{"compound": "bare molybdenum(110)", "system": "Mo(CO)6 adsorbed on a full inhibitor layer of CF3COOH (bound by CF3COOH → C2OF3* + O* + ½ H2; 3.9 per nm²), less one molecule per cell,, 1.54 nm² of surface per supercell", "method": "r2SCAN+rVV10", "shortest oxygen–molybdenum distance, from the molecule to the surface [Å]": 2.78, "precursor Mo height relative to the top of the undisturbed layer (highest heavy atom) [Å]": 1.2, "Bader charge of the adsorbate [e]": 0.01}